Simulation summary

According to r2SCAN meta-GGA, the neutral point defect O$_\text{i}$ in monoclinic ordered Ge$_{0.75}$Si$_{0.25}$O$_{2}$ [C2, monoclinic] (24-atom cell) has a maximum change in position of a host atom of 0.679 Å.

At the r2SCAN meta-GGA level, a neutral C interstitial in Zr8CN7 [P-1] (32-atom cell) shows a density of electronic states g(E) within roughly 0.4 eV on either side of the Fermi level of 0.293 states/eV per atom.

According to PBE+D3(BJ), the neutral point defect Va$_\text{In}$ (site 3 of 4) in trigonal In$_{4}$TeSe$_{2}$S [P3m1, trigonal] (32-atom cell) (remark: doubtful: the moment doesn't fit the electron count, so bands are partly filled on this k-mesh) has a total spin magnetic moment of the cell of 0.585 μ_B and a largest local magnetic moment (spin contribution) of 0.040 μ_B.

At the DFT (PBE) level, the (100) surface of monoclinic InGaO3 [C2/m] (12.7 Å film) shows a conduction band minimum below the vacuum level of 4.98 eV.

According to PET-OMat-S (machine-learned potential), the (10-10) surface of SbTe [P-3m1] (5.0 Å film) has a γ$_{surf}$ of 0.24 J/m^2.

At the DFT (PBEsol) level, the neutral point defect Va$_\text{Hf}$ in orthorhombic TiHf$_{2}$Si$_{6}$ [C222, orthorhombic] (36-atom cell) shows a density of electronic states g(E) within roughly 0.4 eV on either side of the Fermi level of 0.435 states/eV per atom.

According to DFT-LDA, monoclinic Pt$_{2}$AuAg [C2/m, monoclinic] has a density of electronic states g(E) within roughly 0.2 eV on either side of the Fermi level of 0.480 states/eV per atom.

At the MACE-MPA-0 (machine-learned potential) level, TiPtSi2 [Pmn21] shows a bulk modulus B of 147 GPa.

At the optB86b-vdW level, an atomically thin sheet of rhombohedral BiSbSeTe$_{2}$ [R3m, rhombohedral] (1 layer) (remark: doubtful) shows an ionisation energy of 5.23 eV.

According to PBE+D3(BJ), an atomically thin sheet of Janus SnSSe [P3m1, trigonal] (1 layer) (remark: doubtful) has a conduction band minimum below the vacuum level of 5.36 eV.

According to DFT (PBE), the (11$\bar{2}$0) rhombohedral B$_{2}$NP surface [R3m, rhombohedral] (5.8 Å film) has an average nearest-neighbor distance of 1.577 Å, a slab thickness between the outermost nuclei of 5.481 Å and a minimum atomic pair distance r$_{min}$ of 1.436 Å.

According to rev-vdW-DF2, the point defect Sb$_\text{Te}$ (next to 3 Sc) in trigonal Sc$_{2}$Ge$_{2}$Te$_{5}$ [P$\bar{3}$m1, trigonal] (1 in 20) (remark: doubtful) has a total spin magnetic moment of the cell of 0.340 μ_B and a largest local magnetic moment (spin contribution) of 0.060 μ_B.

According to PET-OMat-S (machine-learned potential), CoPtAl2 [P4/mmm] has a volume of 13.2 Å³/atom.

At the optB88-vdW level, SnSi3 [Fmm2] shows a ΔH$_{f}$ of 0.23 eV/atom.

At the DFT (PBE) level, orthorhombic PdNiSi$_{2}$ [Pmc2$_{1}$, orthorhombic] shows a volume of 13.6 Å³/atom.

At the DFT (PBEsol) level, Hf2ZrN2 [P2/m] shows a density of electronic states g(E) within roughly 0.4 eV on either side of the Fermi level of 0.432 states/eV per atom.

According to MACE-MPA-0 (machine-learned potential), the (110) rocksalt indium(III) nitride surface (4.9 Å film) has a γ$_{surf}$ of 1.56 J/m^2.

According to PET-OMAD-S (machine-learned potential), Ge substituting for In (site 3 of 3) in Ga2In3As5 [Cm] (1 in 9) has a ΔE$_{sub}$ of 0.50 eV.

At the DFT (PBEsol) level, the point defect As$_\text{Ge}$ (site 5 of 15) in trigonal ordered Sn$_{0.0625}$Ge$_{0.9375}$ [P3m1, trigonal] (1 in 45) shows a ΔE$_{sub}$ of 0.45 eV.

According to DFT (PBEsol), GeSi2O6 [C2] has a lattice parameter along the a axis of 8.657 Å, a unit cell dimension b of 4.922 Å and a c-axis length of 5.522 Å.

According to DFT-LDA, an atomically thin sheet of beta-gallium(II) selenide [P6$_{3}$/mmc, hexagonal] (1 layer) (remark: doubtful: it includes the strain energy of another functional's geometry) has a ΔH$_{f}$ of -0.50 eV/atom.

At the DFT (PBE) level, the neutral point defect Ta$_\text{Cr}$ in orthorhombic CrTaO$_{4}$ (chromium tantalate) [Cmmm, orthorhombic] (under -3% of biaxial strain in the (001) plane ({001} on the underlying tetragonal axes), 24-atom cell) shows an average outward displacement of the defect's nearest neighbors of 0.013 Å and a maximum change in position of a host atom of 0.102 Å.

At the r2SCAN meta-GGA level, the (0001) rhombohedral Ta$_{2}$MoCo$_{9}$ surface [R$\bar{3}$m, rhombohedral] (12.3 Å film) shows an electron work function of 5.04 eV.

At the DFT (PBEsol) level, the (001) surface of AgO [I41/a] (11.5 Å film) shows an average nearest-neighbor distance of 2.026 Å, a slab thickness between the outermost nuclei of 10.50 Å and a minimum atomic pair distance r$_{min}$ of 1.989 Å.